Compound, Space group, System, Theory, Remark, Result
AuNiSn6, No. 12, "arsenic atom occupying a tin lattice site (site 3 of 4), substituted fraction x = 1/24", OFR2, doubtful: it includes the strain energy of another functional's geometry, substitution energy -0.1 eV
Ag3Ba4Cu, No. 25, "neutral barium monovacancy (next to 3 Ag and 4 Cu), vs. pure elements, 32 atoms/cell", vdW-DF2, doubtful: it includes the strain energy of another functional's geometry, energy of formation 1.2 eV
W13Cr3, Amm2, "Ti substituting for W (site 2 of 7), 1 in 26", SG4, doubtful: it includes the strain energy of another functional's geometry, substitution energy -0.7 eV
CoHfInIr, No. 216, "(110)-oriented surface, film thickness 6.7 Å", r2SCAN, doubtful: it includes the strain energy of another functional's geometry, surface energy γ 1.9 J/m²
As3Cl3SSe2, No. 146, -, MACE-MPA-0+D3(BJ) (machine-learned potential), -, bulk modulus B_0 19 GPa
CCr2N3Ti2, No. 166, "neutral chromium antisite on the titanium site, cell size N_atoms = 32", r2SCAN, -, electronic DOS in a window of about ±0.4 eV centered on the Fermi energy 0.464 states/eV per atom; spin polarization around the Fermi energy 37.70 %; total spin moment per cell 21.97 μ_B; maximum atom-resolved spin moment 2.442 μ_B
S5Se3V2W2, No. 156, -, HSE06+D3(BJ), -, electronic DOS in a window of about ±0.4 eV centered on the Fermi energy 0.049 states/eV per atom; spin polarization around the Fermi energy 44.67 %; maximum atom-resolved spin moment 1.127 μ_B
Cs3I5Rb2, No. 12, -, HSE06, -, theoretical smallest valence-to-conduction band gap at the same k-point 4.812 eV
C3Nb5Zr2, No. 166, -, r2SCAN, -, electronic DOS in a window of about ±0.4 eV centered on the Fermi energy 0.717 states/eV per atom
Ag3Pd12Rh, No. 123, "neutral palladium monovacancy (site 2 of 5), cell size N_atoms = 32", PBEsol, -, electronic DOS in a window of about ±0.4 eV centered on the Fermi energy 1.286 states/eV per atom; spin polarization around the Fermi energy -4.07 %; total spin moment per cell 3.246 μ_B; maximum atom-resolved spin moment 0.604 μ_B
Ge2MoSi4W2, No. 107, "(110)-oriented surface, film thickness 9.1 Å", rev-vdW-DF2, doubtful: it includes the strain energy of another functional's geometry, surface energy γ 2.3 J/m²
Ca2FeLaO6, No. 148, "neutral oxygen monovacancy, cell size N_atoms = 40", r2SCAN, not the ground state; doubtful, theoretical largest energy gap near the Fermi level 1.056 eV